Simulation summary

With LDA, we obtain for MgZn3O4 (Amm2, no. 38) (+0.75% uniaxial strain parallel to [001]) a cell volume per atom of 12.1 A^3/atom.